DFT results

[r²SCAN] VNiRhZn [P4mm]: free-carrier plasma frequency = 2.77 eV, root-mean-square Fermi velocity = 2.28 ×10⁵ m/s, figure of merit ρ0λ = 17.0 ×10⁻¹⁶ Ω m², minimum plasma energy ħω_p = 2.54 eV, maximum plasma energy ħω_p = 2.87 eV, resistivity scaling figure of merit ρλ for the best axis = 14.9 ×10⁻¹⁶ Ω m²
[r2SCAN+U] MnAlIrO6 [P-31c]: mean Bader atomic volume of manganese = 7.2 Å^3, mean Bader atomic volume of aluminum = 3.1 Å^3, mean Bader atomic volume of iridium = 10.8 Å^3, mean Bader atomic volume of oxygen = 10.8 Å^3
[r2SCAN+rVV10] Rb2TiTeSe2 [C2/m, #12]: energy above the convex hull = 45 meV atom⁻¹, crystal binding energy relative to isolated atoms = 3.74 eV atom⁻¹, density ρ = 3.83 g/cm³, heat of formation with spin-orbit effects included = -1.325 eV atom⁻¹
[r²SCAN] MgAg4Ga [P4/mmm, #123]: elastic shear modulus = 16.3 GPa, tensile modulus = 46.0 GPa, transverse contraction ratio = 0.41, density ρ = 8.38 g/cm³, bulk modulus under hydrostatic loading = 85.1 GPa, universal anisotropy index A^U = 19